Compound	Space group	Case	Method	Result
TiCuIn	Cmcm	-	r2SCAN meta-GGA	ΘCW 40 K
K3Er3NpS8	R-3m	-	r2SCAN+rVV10	absolute local spin moment on Np with SOC included and 4f moments omitted 2.77 μ_B
MoO(SO4)	P-1	at a temperature of 300 K	r2SCAN+U	a-axis phonon thermal conductivity κph 6.1 W/(m K); lattice thermal conductivity along the b axis 5.9 W/(m K); lattice thermal conductivity κl in the c direction 6.6 W/(m K)
AuSn2As	R-3m	197Au Mössbauer spectrum	r2SCAN meta-GGA	ΔEQ(Au) -0.87 mm/s; Au-site Vzz -8.20 ×10²¹ V/m²; electric field gradient asymmetry η at the gold nucleus 0.00